Computed values

Crystal  Symmetry  Theory  Colour CIELAB (L*)  Colour CIELAB (a*)  Colour CIELAB (b*)  Colour CIELAB (C*)
Au4InBiSb2  I4/mmm  r2SCAN  92  0.00  -2  2